{"compound": "orthorhombic ordered Ti₀.₅Zr₀.₅O₂", "space_group": "Cmmm, #65", "method": "r²SCAN", "hole mass (harmonic mean over directions) [m_e]": 1.958}
{"compound": "monoclinic Cr1 Mo1 O6", "space_group": "P2₁/m, #11", "system": "biaxially strained by -1.5% in the (001) plane", "method": "AM05", "hole mass (harmonic mean over directions) [m_e]": 1.751}
{"compound": "rhombohedral ordered ZnGa₀.₅In₁.₅O₄", "space_group": "R3̄m, #166", "method": "PBEsol", "remark": "doubtful", "hole mass (harmonic mean over directions) [m_e]": 1.421}
{"compound": "monoclinic La2 O7 Si2", "space_group": "P2₁/m, #11", "method": "r²SCAN", "hole mass (harmonic mean over directions) [m_e]": 1.875}
{"compound": "rhombohedral ordered Hf₀.₅Zr₀.₂₅Ti₀.₂₅O₂", "space_group": "R3m, #160", "system": "under 6 GPa", "method": "r²SCAN", "hole mass (harmonic mean over directions) [m_e]": 0.745}
{"compound": "WMoTe4", "space_group": "P-6m2", "system": "+1% biaxial strain in the (0001) plane", "method": "SCAN", "remark": "doubtful", "hole mass (harmonic mean over directions) [m_e]": 0.495}
{"compound": "monoclinic ordered In₀.₂₅Ga₀.₂₅Al₀.₅N", "space_group": "Pm, #6", "system": "biaxially strained by -1% in the (001) plane", "method": "PBE", "hole mass (harmonic mean over directions) [m_e]": 0.563, "energy relative to the unstrained cell [meV/atom]": 2.577, "mean in-plane stress, positive in tension [GPa]": -3.313}
{"compound": "rhombohedral ordered Ge₁.₅Si₁.₅N₄", "space_group": "R3, #146", "system": "uniaxial ε_[0001] = +1%, ε⊥ = 0", "method": "PBE", "remark": "doubtful", "hole mass (harmonic mean over directions) [m_e]": 1.374}
{"compound": "monoclinic ordered Sn₁.₅Ge₀.₅SiN₄", "space_group": "Pm, #6", "system": "under 6 GPa", "method": "LDA", "remark": "doubtful", "hole mass (harmonic mean over directions) [m_e]": 1.554}
{"compound": "orthorhombic Bi1 Nb1 O6 Pb2", "space_group": "Amm2, #38", "method": "PBEsol", "hole mass (harmonic mean over directions) [m_e]": 0.620}
{"compound": "triclinic CaGe₂O₅", "system": "uniaxial ε_[010] = +3%, ε⊥ = 0", "method": "r²SCAN", "hole mass (harmonic mean over directions) [m_e]": 2.978}
{"compound": "hexagonal ordered W₀.₅Mo₀.₅S₂", "space_group": "P6̄m2, #187", "method": "rev-vdW-DF2", "remark": "doubtful: two programs disagree under rev-vdW-DF2", "hole mass (harmonic mean over directions) [m_e]": 0.735}
{"compound": "rhombohedral Br1 Mg2 P1", "space_group": "R3m, #160", "system": "biaxially strained by -2% in the (112̄0) plane", "method": "GLLB-SC", "remark": "doubtful", "hole mass (harmonic mean over directions) [m_e]": 0.563}
{"compound": "rhombohedral Ge1 Mg1 O3", "space_group": "R32, #155", "method": "PBE", "remark": "doubtful", "hole mass (harmonic mean over directions) [m_e]": 2.510}
{"compound": "SnSi5Ge6", "space_group": "Cm", "method": "vdW-DF-cx", "remark": "doubtful: the gap is so narrow that the bands may be inverted", "hole mass (harmonic mean over directions) [m_e]": 0.095}
{"compound": "rhombohedral ordered SnS₁.₂₅Se₀.₇₅", "space_group": "R3m, #160", "system": "uniaxial ε_[11̄00] = -2.25%, ε⊥ = 0", "method": "r²SCAN", "hole mass (harmonic mean over directions) [m_e]": 0.656, "energy relative to the unstrained cell [meV/atom]": 3.712, "uniaxial stress, positive in tension [GPa]": -2.076}
{"compound": "rhombohedral Al1 As1 Cl1 Cu1", "space_group": "R3m, #160", "system": "(0001) in-plane biaxial strain of +2.4%, no out-of-plane cell relaxation", "method": "vdW-DF-cx", "hole mass (harmonic mean over directions) [m_e]": 0.390, "energy relative to the unstrained cell [meV/atom]": 10.12, "mean in-plane stress, positive in tension [GPa]": 2.901}
{"compound": "Sr2HfZrO6", "space_group": "P4/m", "system": "on the lattice of Sr2HfTiO6", "method": "PBE+U", "hole mass (harmonic mean over directions) [m_e]": 1.211}
{"compound": "orthorhombic ordered Ta₀.₂₅Nb₀.₇₅N", "space_group": "Pmm2, #25", "system": "under 1.5 GPa", "method": "PBE", "remark": "doubtful", "hole mass (harmonic mean over directions) [m_e]": 0.854}
{"compound": "cubic Ca1 Hf1 O6 Pb1 Zr1", "space_group": "F4̄3m, #216", "method": "PBEsol", "remark": "doubtful", "hole mass (harmonic mean over directions) [m_e]": 1.473}
{"compound": "cubic Ba1 O6 Pb1 Sr1 Ti1", "space_group": "F4̄3m, #216", "method": "PBEsol", "hole mass (harmonic mean over directions) [m_e]": 1.112}
{"compound": "trigonal Al3 As2 P1", "space_group": "P3m1, #156", "method": "r²SCAN", "hole mass (harmonic mean over directions) [m_e]": 0.300, "shear modulus (Hill average) [GPa]": 47.11, "Young's modulus (Hill average) [GPa]": 118.3, "elastic constant C11 [GPa]": 152.3, "elastic constant C12 [GPa]": 49.46}
{"compound": "monoclinic InSe", "lab value": "InSe (hexagonal): hole mass = 0.5 m_e (in the basal plane)", "method": "PBE+D3(BJ)", "hole mass (harmonic mean over directions) [m_e]": 0.230}
{"compound": "orthorhombic Si5 Sn1", "space_group": "Imm2, #44", "method": "BLYP", "hole mass (harmonic mean over directions) [m_e]": 0.165}